Computed values

Si: silicon with 1 Au, 2 C and 2 H added, and 2 Si removed, structure 5455f7 by PBEsol -> relative energy (starting structure = 0) 0.16 eV